compound & case & theory & remark & energy of the unreacted molecule adjacent to the bond vs. the isolated molecule and guest-free glass [eV] \\
\hline
amorphous SiO$_2$ (densified) & reaction Si-O + NH3 → Si-NH2 + H-O of one molecule with one Si-O bond, one site chosen for a low-lying TS, d(Si–O) = 1.65 Å, ∠Si–O–Si = 123°, 4 O on the attacked Si, 2 Si on the leaving O & PBE0-D3(BJ) on r2SCAN+rVV10 geometries & not checked against measurements; the glass is a bond-switching model & -0.66 \\